Simulation summary

## wurtzite GaN [P63mc], Be on Ga's site next to Zn on Ga's site, charge -1, spin 1/2, about C1 symmetry, nucleus: Ga with 4 N at 1.95 to 1.97 Å, 4.59 Å from the atom with the most spin
DD-PBE0 on HSE06 geometries results
remark: the isotropic part lacks core polarization
isotropic hf interaction constant a of ⁶⁹Ga: 3.11 MHz
b(⁶⁹Ga) (axial hf term, A∥ = a + 2b): 4.74 MHz